Computed values

We ran r2SCAN+rVV10 on a free-standing (011) film of 8 cation layers cut from monoclinic (P21/c) HfO2 (with 5 H2O taken up on each face per 37 Å² cell) (remark: not checked against measurements) and found that its mean Bader charge of H2O bound to no cations (at the surface) is -0.02 e.